Calculated properties

amorphous In-Ga oxide (In:Ga = 1:5), O atom (bonded to 3 Ga; 2.68 Å from the defect) at interstitial H (charge -1; as H on metal; nearest metals Ga at 1.5 Å, Ga at 2.8 Å, Ga at 3.1 Å, Ga at 3.3 Å and In at 3.4 Å) by r2SCAN meta-GGA (remark: such values missed their lab check; a learned potential made the glass; usually not the lowest form at this charge) -> ¹⁷O quadrupolar coupling constant C_Q 5.12 MHz, η (EFG) 0.61
low-density amorphous InGaZnO<sub>4</sub> (5.53 g/cm³), O atom (of a hydroxyl; neighbours Zn at 2.05 Å (which has 3 O), In at 2.14 Å (5 O); H at 0.973 Å; 0.97 Å from the defect) at interstitial H (charge -1; as a hydroxyl; nearest metals Zn at 2.6 Å, In at 2.8 Å, Ga at 2.9 Å, Ga at 2.9 Å and In at 3.1 Å) by LAK on r2SCAN geometries (remark: such values missed their lab check; a learned potential made the glass; it may ionize in a larger cell; metals trap two of the electrons, and in HSE06 such forms are almost never as stable as charge +1) -> ¹⁷O quadrupolar coupling constant C_Q -6.02 MHz, η (EFG) 0.62
non-crystalline In–Ga–Zn oxide with [In]:[Ga]:[Zn] = 2:1:2, O atom (bonded to 1 In, 1 Ga and 1 Zn; 3.54 Å from the defect) at interstitial H (charge -1; as a hydroxyl; nearest metals Zn at 2.6 Å, In at 2.7 Å, In at 2.7 Å, Zn at 2.9 Å and In at 2.9 Å) by HSE06 on r2SCAN geometries (remark: such values missed their lab check; a learned potential made the glass; it may ionize in a larger cell; metals trap two of the electrons, and in HSE06 such forms are almost never as stable as charge +1) -> ¹⁷O quadrupolar coupling constant C_Q 4.26 MHz
non-crystalline In–Ga–Zn oxide with [In]:[Ga]:[Zn] = 1:3:6, O atom (bonded to 1 In, 1 Ga and 2 Zn at 1.81 to 2.34 Å), quenched sample no. 4, free of defects by LAK on r2SCAN geometries (remark: such values missed their lab check; a learned potential made the glass) -> ¹⁷O quadrupolar coupling constant C_Q -3.43 MHz
non-crystalline In–Ga–Zn oxide with [In]:[Ga]:[Zn] = 2:2:1, O atom (bonded to 2 In and 2 Ga; 3.33 Å from the defect) at interstitial H (charge -1; as a hydroxyl; nearest metals Ga at 2.4 Å, Zn at 2.6 Å, Zn at 2.6 Å, In at 2.8 Å and Ga at 2.9 Å) by LAK on r2SCAN geometries (remark: such values missed their lab check; a learned potential made the glass; it may ionize in a larger cell; metals trap two of the electrons, and in HSE06 such forms are almost never as stable as charge +1) -> ¹⁷O quadrupolar coupling constant C_Q -2.10 MHz
amorphous In-Ga-Zn oxide (In:Ga:Zn = 3:1:2), O atom (bonded to 1 In, 1 Ga and 1 Zn; to 1 In, 1 Ga and 2 Zn without the defect; 1.80 Å from the defect) at interstitial H (charge +1; as a hydroxyl; nearest metals In at 2.6 Å, In at 2.7 Å, In at 2.7 Å, Zn at 2.9 Å and Ga at 3.0 Å) by LAK on r2SCAN geometries (remark: such values missed their lab check; a learned potential made the glass; the structure isn't a minimum in HSE06) -> ¹⁷O quadrupolar coupling constant C_Q 3.77 MHz
amorphous In-Zn-O with In:Zn = 1:5, O atom (bonded to 4 Zn at 1.99 to 2.12 Å), quenched sample no. 1, free of defects by LAK on r2SCAN geometries (remark: such values missed their lab check; a learned potential made the glass) -> ¹⁷O quadrupolar coupling constant C_Q -2.20 MHz
a-Ga<sub>2</sub>O<sub>3</sub>, O atom (bonded to 3 Ga; 3.51 Å from the defect) at an O vacancy holding two H (charge 0; as two H on metals; the missing O was bonded to 4 Ga; nearest metals Ga at 1.8 Å, Ga at 2.1 Å, Ga at 2.2 Å, Ga at 2.3 Å and Ga at 3.2 Å) by HSE06 on r2SCAN geometries (remark: such values missed their lab check; a learned potential made the glass) -> ¹⁷O quadrupolar coupling constant C_Q 7.12 MHz
non-crystalline In–Ga–Zn oxide with [In]:[Ga]:[Zn] = 5:1:6, O atom (bonded to 1 In and 3 Zn; 3.38 Å from the defect) at interstitial H (charge +1; as a hydroxyl; nearest metals Zn at 2.5 Å, Zn at 2.6 Å, In at 2.7 Å, In at 3.0 Å and Zn at 3.3 Å) by LAK on r2SCAN geometries (remark: such values missed their lab check; a learned potential made the glass) -> ¹⁷O quadrupolar coupling constant C_Q 2.55 MHz
non-crystalline In–Ga–Zn oxide with [In]:[Ga]:[Zn] = 3:1:1, O atom (bonded to 2 In, 1 Ga and 1 Zn; 2.64 Å from the defect) at an O vacancy holding one H (charge +1; as H on metal; the missing O was bonded to 3 In and 1 Ga; nearest metals Ga at 1.7 Å, In at 2.3 Å, In at 2.6 Å, In at 2.7 Å and In at 3.3 Å) by HSE06 on r2SCAN geometries (remark: such values missed their lab check; a learned potential made the glass; the sign means little, as η is near 1) -> ¹⁷O quadrupolar coupling constant C_Q 1.40 MHz
amorphous In-Ga oxide (In:Ga = 1:1), O atom (bonded to 1 In and 2 Ga; 3.31 Å from the defect) at an O vacancy holding one H (charge +1; as H on metal; the missing O was bonded to 3 In; nearest metals In at 2.0 Å, In at 2.2 Å, In at 2.5 Å, Ga at 3.4 Å and In at 3.4 Å) by HSE06 on r2SCAN geometries (remark: such values missed their lab check; a learned potential made the glass) -> ¹⁷O quadrupolar coupling constant C_Q 5.42 MHz
non-crystalline In–Ga–Zn oxide with [In]:[Ga]:[Zn] = 2:1:1, O atom (bonded to 2 In and 1 Ga at 1.86 to 2.26 Å), quenched sample no. 7, free of defects by LAK on r2SCAN geometries (remark: such values missed their lab check; a learned potential made the glass) -> ¹⁷O quadrupolar coupling constant C_Q 4.91 MHz
non-crystalline In–Ga–Zn oxide with [In]:[Ga]:[Zn] = 4:2:3, O atom (bonded to 2 In and 1 Ga; 3.21 Å from the defect) at an O vacancy (charge +2; the missing O was bonded to 1 In, 1 Ga and 1 Zn; nearest metals Zn at 2.0 Å, Ga at 2.5 Å, In at 2.5 Å, Zn at 3.2 Å and Ga at 3.6 Å) by r2SCAN meta-GGA (remark: such values missed their lab check; a learned potential made the glass) -> ¹⁷O quadrupolar coupling constant C_Q 4.39 MHz, η (EFG) 0.28
non-crystalline In–Ga–Zn oxide with [In]:[Ga]:[Zn] = 1:3:2, O atom (bonded to 1 In, 2 Ga and 1 Zn; 3.82 Å from the defect) at interstitial H (charge +1; as a hydroxyl; nearest metals Ga at 2.4 Å, Zn at 2.6 Å, In at 2.6 Å, Ga at 2.7 Å and Zn at 2.9 Å) by LAK on r2SCAN geometries (remark: such values missed their lab check; a learned potential made the glass) -> ¹⁷O quadrupolar coupling constant C_Q -1.90 MHz
amorphous In-Ga-Zn oxide (In:Ga:Zn = 5:1:3), O atom (bonded to 4 In at 2.14 to 2.45 Å), defect-free, quenched sample 4 by r2SCAN with semicore states (remark: such values missed their lab check; a learned potential made the glass; the sign means little, as η is near 1) -> ¹⁷O quadrupolar coupling constant C_Q 2.44 MHz
non-crystalline In–Ga–Zn oxide with [In]:[Ga]:[Zn] = 2:1:3, O atom (bonded to 1 In, 1 Ga and 2 Zn at 1.88 to 2.21 Å), quenched sample no. 1, free of defects by LAK on r2SCAN geometries (remark: such values missed their lab check; a learned potential made the glass) -> ¹⁷O quadrupolar coupling constant C_Q 2.47 MHz